First-principles data

At the hybrid DFT (HSE06) level, C7H7BrO in P21 shows a calculated band gap of 4.53 eV.
At the r²SCAN+rVV10 level, monoclinic Hg5 O10 Re2 in P21/c, monoclinic shows a calculated band gap of 1.79 eV.
At the hybrid DFT (HSE06) level, triclinic C17H17FO2 in P-1, triclinic shows a calculated band gap of 3.62 eV.
At the hybrid DFT (HSE06) level, KNiFe2Br8 in P1 shows a calculated band gap of 1.46 eV.